Simulation summary

transition-state theory on rev-vdW-DF2//r2SCAN+rVV10 predicts that the reaction O-H* + Hf(MeCp)2Me2 → O-Hf(MeCp)Me2* + MeCpH (Hf(MeCp)2Me2 = dimethylbis(methylcyclopentadienyl)hafnium) on a-SiO2 with an OH site density of 4.1 sites/nm² (1.45 nm² cell, gas at 10 Pa) (remark: this method missed its lab check on sticking probabilities; one patch of a glass that a learned potential made; the saddle may be that of another motion; the slab has a lower form; with estimated vibrations) has a lg(r_net / s⁻¹) per site, competing pathways excluded, T = 150 °C of -7.4, a lg(r_net / s⁻¹) per site, competing pathways excluded, T = 250 °C of -6.5, a lg(r_net / s⁻¹) per site, competing pathways excluded, T = 350 °C of -5.8 and a lg(r_net / s⁻¹) per site, competing pathways excluded, T = 450 °C of -5.3.